Simulation summary

tetragonal RhFe2Sr3O9 [P4/mmm] | DFT (r2SCAN) | formation energy per atom: -2.12 eV atom⁻¹